Simulation summary

## wurtzite-derived Mg2SbN3 in Cmc21
the study of doping limits (r²SCAN, against HSE06's band edges) results
n-type doping limit below the conduction-band bottom: -0.63 eV
p-type doping limit above the valence-band top: 0.89 eV
higher doping limit: 0.89 eV

## GeSb₄Se₇ in P-3m1
the study of doping limits (r²SCAN+rVV10, against HSE06's band edges) results
n-type doping limit below the conduction-band bottom: 0.33 eV
p-type doping limit above the valence-band top: 0.04 eV

## CaGe₂B₂O₈ in Pnma
the study of doping limits (r²SCAN, against HSE06's band edges) results
n-type doping limit below the conduction-band bottom: 1.72 eV
p-type doping limit above the valence-band top: 1.72 eV

## Ba3ZnSb2O9 in P63/mmc
the study of doping limits (r²SCAN, against HSE06's band edges) results
n-type doping limit below the conduction-band bottom: 0.37 eV
p-type doping limit above the valence-band top: 1.43 eV

## BiSbS₃ in Pnma
the study of doping limits (r²SCAN+rVV10, against HSE06's band edges) results
n-type doping limit below the conduction-band bottom: 0.08 eV
p-type doping limit above the valence-band top: 0.49 eV

## Ga₂Te₅ in C2/m
the study of doping limits (r²SCAN+rVV10, against HSE06's band edges) results
n-type doping limit below the conduction-band bottom: -0.10 eV
p-type doping limit above the valence-band top: -0.26 eV

## Al5As3Se3 in Pmm2
the study of doping limits (r²SCAN+rVV10, against HSE06's band edges) results
n-type doping limit below the conduction-band bottom: 0.01 eV
p-type doping limit above the valence-band top: 0.18 eV

## Te2O5 in P21
the study of doping limits (r²SCAN+rVV10, against HSE06's band edges) results
n-type doping limit below the conduction-band bottom: 0.07 eV

## CdIn2GeN4 in I-42m
the study of doping limits (r²SCAN, against HSE06's band edges) results
n-type doping limit below the conduction-band bottom: -1.82 eV
p-type doping limit above the valence-band top: 2.04 eV

## ordered Cd₀.₂₅Zn₀.₇₅S in P-43m
the study of doping limits (r²SCAN+rVV10, against HSE06's band edges) results
n-type doping limit below the conduction-band bottom: 0.02 eV
p-type doping limit above the valence-band top: -0.21 eV
lower doping limit: -0.21 eV

## NaInSe2 in R-3m
the study of doping limits (r²SCAN+rVV10, against HSE06's band edges) results
n-type doping limit below the conduction-band bottom: -0.16 eV
p-type doping limit above the valence-band top: 0.27 eV

## Ca₃VN₃ in Cmcm
the study of doping limits (r²SCAN, against HSE06's band edges) results
n-type doping limit below the conduction-band bottom: -0.52 eV
p-type doping limit above the valence-band top: -0.08 eV

## Zn2Ti3O8 in P63mc
the study of doping limits (r²SCAN, against HSE06's band edges) results
n-type doping limit below the conduction-band bottom: 0.32 eV
p-type doping limit above the valence-band top: 2.24 eV

## SrCa2In6O12 in P-6
the study of doping limits (r²SCAN, against HSE06's band edges) results
n-type doping limit below the conduction-band bottom: 0.89 eV
p-type doping limit above the valence-band top: 1.28 eV

## Hg₂SnSe₄ in I-4
the study of doping limits (r²SCAN+rVV10, against HSE06's band edges) results
n-type doping limit below the conduction-band bottom: -0.49 eV
p-type doping limit above the valence-band top: 0.39 eV

## ordered Mg₂Ge₀.₅Si₀.₅ in R-3m
the study of doping limits (r²SCAN, against HSE06's band edges) results
n-type doping limit below the conduction-band bottom: -0.61 eV
p-type doping limit above the valence-band top: -0.40 eV

## SrNb2O4 in Pbcm
the study of doping limits (r²SCAN, against HSE06's band edges) results
n-type doping limit below the conduction-band bottom: 0.36 eV
p-type doping limit above the valence-band top: -1.84 eV

## NaCuZrSe3 in Pnma
the study of doping limits (r²SCAN+rVV10, against HSE06's band edges) results
n-type doping limit below the conduction-band bottom: -0.03 eV

## ScAlCO in P6₃mc
the study of doping limits (r²SCAN+rVV10, against HSE06's band edges) results
n-type doping limit below the conduction-band bottom: -0.58 eV
p-type doping limit above the valence-band top: 0.34 eV

## Mg8ZnN6 in P63/mcm
the study of doping limits (r²SCAN, against HSE06's band edges) results
n-type doping limit below the conduction-band bottom: -0.32 eV
p-type doping limit above the valence-band top: 0.19 eV
higher doping limit: 0.19 eV

## Cd2SeS in P3m1
the study of doping limits (r²SCAN+rVV10, against HSE06's band edges) results
n-type doping limit below the conduction-band bottom: -0.79 eV
p-type doping limit above the valence-band top: -0.23 eV
lower doping limit: -0.79 eV

## AlSb in F-43m
the study of doping limits (r²SCAN+rVV10, against HSE06's band edges) results
n-type doping limit below the conduction-band bottom: 0.00 eV
p-type doping limit above the valence-band top: -0.56 eV
lower doping limit: -0.56 eV

## Mg2HgCdS4 in I-42m
the study of doping limits (r²SCAN, against HSE06's band edges) results
n-type doping limit below the conduction-band bottom: -0.08 eV
p-type doping limit above the valence-band top: 0.44 eV

## Ga₄SnSb₂Se in I-42m
the study of doping limits (r²SCAN+rVV10, against HSE06's band edges) results
n-type doping limit below the conduction-band bottom: 0.41 eV
p-type doping limit above the valence-band top: 0.15 eV
higher doping limit: 0.41 eV